Calculated properties

triclinic SrCo2SbF8 (space group P-1) | r2SCAN+U | 4d-projected local density of states at the Fermi level per eV per strontium atom: 0.018 | 3d-projected local density of states at the Fermi level per eV per cobalt atom: 3.01 | 5s-projected local density of states at the Fermi level per eV per antimony atom: 0.003 | 5p-projected local density of states at the Fermi level per eV per antimony atom: 0.12 | 2p-projected local density of states at the Fermi level per eV per fluorine atom: 0.023
orthorhombic Sr2Ir5B4 (space group Fmmm) | DFT (r2SCAN) | 4d-projected local density of states at the Fermi level per eV per strontium atom: 0.18 | 5d-projected local density of states at the Fermi level per eV per iridium atom: 0.39 | 2p-projected local density of states at the Fermi level per eV per boron atom: 0.32
monoclinic La4Ga2P (space group C2/m) | DFT (r2SCAN) | 5d-projected local density of states at the Fermi level per eV per lanthanum atom: 0.85 | 4f-projected local density of states at the Fermi level per eV per lanthanum atom: 0.083 | 4s-projected local density of states at the Fermi level per eV per gallium atom: 0.013 | 4p-projected local density of states at the Fermi level per eV per gallium atom: 0.60 | 3p-projected local density of states at the Fermi level per eV per phosphorus atom: 0.085
tetragonal PrRhGe3 (space group I4mm) | DFT (r2SCAN) | 5d-projected local density of states at the Fermi level per eV per praseodymium atom: 0.30 | 4d-projected local density of states at the Fermi level per eV per rhodium atom: 0.32 | 4s-projected local density of states at the Fermi level per eV per germanium atom: 0.047 | 4p-projected local density of states at the Fermi level per eV per germanium atom: 0.21
V3Zn4 (space group P21/m) | DFT (r2SCAN) | 3d-projected local density of states at the Fermi level per eV per vanadium atom: 0.74 | 3d-projected local density of states at the Fermi level per eV per zinc atom: 0.010
tetragonal Ti4VN4 (space group I4/m) | DFT (r2SCAN) | 3d-projected local density of states at the Fermi level per eV per titanium atom: 0.50 | 3d-projected local density of states at the Fermi level per eV per vanadium atom: 0.73 | 2p-projected local density of states at the Fermi level per eV per nitrogen atom: 0.079
La2CuSi3 (space group Imm2) | DFT (r2SCAN) | 5d-projected local density of states at the Fermi level per eV per lanthanum atom: 0.76 | 4f-projected local density of states at the Fermi level per eV per lanthanum atom: 0.069 | 3d-projected local density of states at the Fermi level per eV per copper atom: 0.082 | 3p-projected local density of states at the Fermi level per eV per silicon atom: 0.20
tetragonal ScCo4Ge6 (space group I-42m) | DFT (r2SCAN) | 3d-projected local density of states at the Fermi level per eV per scandium atom: 0.58 | 3d-projected local density of states at the Fermi level per eV per cobalt atom: 0.73 | 4s-projected local density of states at the Fermi level per eV per germanium atom: 0.027 | 4p-projected local density of states at the Fermi level per eV per germanium atom: 0.21